At the LAK on r2SCAN geometries level, an O atom (bonded to 2 Ga and 1 Zn at 1.87 to 1.99 Å) in underdense amorphous InGaZnO₄ of density 5.53 g/cm³ (non-defective cell, melt-quench realization 4) (remark: such values missed their lab check; a learned potential made the glass) shows a quadrupole coupling C_Q of ¹⁷O of 3.52 MHz.

According to LAK on r2SCAN geometries, an O atom (bonded to 4 In; 3.32 Å from the defect) at an O vacancy holding one H (charge -1; as H on metal; the missing O was bonded to 2 In and 1 Ga; nearest metals Ga at 1.9 Å, In at 2.2 Å, In at 2.5 Å, In at 3.5 Å and In at 3.7 Å) in amorphous In-Ga-Zn oxide (In:Ga:Zn = 3:1:1) (remark: such values missed their lab check; a learned potential made the glass; it may ionize in a larger cell; metals trap two of the electrons, and in HSE06 such forms are almost never as stable as charge +1) has a quadrupole coupling C_Q of ¹⁷O of 2.38 MHz.

At the HSE06 on r2SCAN geometries level, an O atom (bonded to 3 In and 1 Zn at 2.00 to 2.40 Å) in a-InGaZnO (In:Ga:Zn = 2:1:1) (non-defective cell, melt-quench realization 1) (remark: such values missed their lab check; a learned potential made the glass) shows a quadrupole coupling C_Q of ¹⁷O of 4.02 MHz.

According to HSE06 on r2SCAN geometries, an O atom (bonded to 2 In and 2 Ga; 2.99 Å from the defect) at interstitial H (charge +1; as a hydroxyl; nearest metals In at 2.5 Å, Ga at 2.5 Å, In at 2.6 Å, Ga at 3.0 Å and Ga at 3.0 Å) in a-InGaZnO (In:Ga:Zn = 1:2:1) (remark: such values missed their lab check; a learned potential made the glass; includes a lasting rearrangement of the glass) has a quadrupole coupling C_Q of ¹⁷O of -2.25 MHz.

At the LAK on r2SCAN geometries level, an O atom (bonded to 1 In, 1 Ga and 1 Zn; 3.54 Å from the defect) at interstitial H (charge -1; as H on metal; nearest metals Zn at 1.7 Å, In at 1.8 Å, In at 2.4 Å, In at 3.1 Å and Zn at 3.6 Å) in amorphous In-Ga-Zn oxide (In:Ga:Zn = 2:1:2) (remark: such values missed their lab check; a learned potential made the glass; usually not the lowest form at this charge) shows a quadrupole coupling C_Q of ¹⁷O of 4.87 MHz.

According to HSE06 on r2SCAN geometries, an O atom (bonded to 2 In and 1 Zn; to 1 In and 3 Zn without the defect; 2.88 Å from the defect) at interstitial H (charge -1; as H on metal; nearest metals Zn at 1.6 Å, Zn at 1.7 Å, In at 2.7 Å, In at 3.4 Å and Ga at 3.6 Å) in a-InGaZnO (In:Ga:Zn = 5:1:6) (remark: such values missed their lab check; a learned potential made the glass; usually not the lowest form at this charge; includes a lasting rearrangement of the glass) has a quadrupole coupling C_Q of ¹⁷O of 4.06 MHz.

According to HSE06 on r2SCAN geometries, an O atom (bonded to 3 In and 1 Zn; 3.33 Å from the defect) at an O vacancy (charge 0; the missing O was bonded to 3 In and 1 Zn; nearest metals Zn at 1.6 Å, In at 1.9 Å, In at 2.5 Å, In at 2.9 Å and In at 3.1 Å) in amorphous In-Ga-Zn oxide (In:Ga:Zn = 3:1:2) (remark: such values missed their lab check; a learned potential made the glass; it may ionize in a larger cell; the sign means little, as η is near 1) has a quadrupole coupling C_Q of ¹⁷O of -3.34 MHz.

At the r2SCAN meta-GGA level, an O atom (bonded to 1 In and 3 Zn; 3.17 Å from the defect) at an O vacancy (charge 0; the missing O was bonded to 2 In and 2 Zn; nearest metals Zn at 1.6 Å, In at 2.0 Å, Zn at 2.1 Å, In at 2.3 Å and Zn at 3.4 Å) in amorphous oxide of In and Zn in the atomic ratio 1:1 (remark: such values missed their lab check; a learned potential made the glass; it may ionize in a larger cell) shows a quadrupole coupling C_Q of ¹⁷O of -1.78 MHz and a field-gradient asymmetry η of 0.29.

According to LAK on r2SCAN geometries, an O atom (bonded to 3 Ga at 1.82 to 1.95 Å) (the higher in coupling of 2 such) in amorphous oxide of Ga and Zn in the atomic ratio 5:1 (non-defective cell, melt-quench realization 1) (remark: such values missed their lab check; a learned potential made the glass) has a quadrupole coupling C_Q of ¹⁷O of 5.42 MHz.

According to HSE06 on r2SCAN geometries, an O atom (bonded to 1 In and 3 Zn; 2.94 Å from the defect) at interstitial H (charge -1; as a hydroxyl; nearest metals Zn at 2.3 Å, Zn at 2.5 Å, Zn at 2.7 Å, In at 2.7 Å and In at 2.8 Å) in a-InGaZnO (In:Ga:Zn = 4:2:3) (remark: such values missed their lab check; a learned potential made the glass; it may ionize in a larger cell; metals trap two of the electrons, and in HSE06 such forms are almost never as stable as charge +1) has a quadrupole coupling C_Q of ¹⁷O of -3.46 MHz.

According to LAK on r2SCAN geometries, an O atom (bonded to 2 Ga and 1 Zn at 1.79 to 1.95 Å) in amorphous oxide of Ga and Zn in the atomic ratio 1:1 (non-defective cell, melt-quench realization 1) (remark: such values missed their lab check; a learned potential made the glass) has a quadrupole coupling C_Q of ¹⁷O of 4.86 MHz.

According to HSE06 on r2SCAN geometries, an O atom (bonded to 3 In and 1 Ga; 2.89 Å from the defect) at interstitial H (charge +1; as a hydroxyl; nearest metals In at 2.6 Å, In at 2.7 Å, In at 2.8 Å, Ga at 3.0 Å and In at 3.2 Å) in amorphous In-Ga-Zn oxide (In:Ga:Zn = 10:1:1) (remark: such values missed their lab check; a learned potential made the glass) has a quadrupole coupling C_Q of ¹⁷O of -2.47 MHz.